Computed values

Calculations on the (100) surface plane of SnPt2MgSr (I-4m2, #119) (8.7 Å film) with DFT-LDA yield a theoretical band-gap energy of 0.00 eV.